DFT results

Co₇Rh₅ (P3m1, No. 156), Ir dopant on a Co site (Ir_Co) (site 1 of 7), 4.76% Ir doping by hybrid DFT (HSE06) (remark: doubtful: the cell isn't fully relaxed) → near-Fermi-level density of states (DOS, window half-width ≈ 0.4 eV) 0.475 states/eV per atom, degree of spin polarisation around EF -9.62 %, total magnetic moment per cell 52.11 μ_B, largest local magnetic moment (spin contribution) 2.378 μ_B
V₂CuO₆(1 1 0) slab (P1̄, No. 2), 6.4 Å slab by hybrid DFT (HSE06) → ionisation energy 8.81 eV
Sn₂Au₃Pd₂(0 1 0) slab (C2/m, No. 12), 5.2 Å slab by HSE12s (remark: doubtful: it includes the strain energy of another functional's geometry) → surface energy σ 0.95 J m⁻²
CaPt4Si2 (P42/mnm), Hf substituting for Ca, 1 in 4 by MACE-MPA-0 (machine-learned potential) → substitution energy E_sub 0.55 eV